Computed values

Calculations on a Si dopant on a Se site (SiSe) in ordered GeSe0.25S0.75 (P-1, #2) (atomically ordered alloy) with DD-RSH-CAM (remark: a further charge may be stable; a charge may not be stable) yield a most positive stable charge of 4 e. Calculations on substrate-free 1L 2H-MoSe2 containing an intralayer Al interstitial with dielectric-dependent range-separated hybrid r2SCAN (remark: its charges may be different centres) yield a stable charge state, max. of 1 e and a most negative thermodynamically stable charge of -1 e.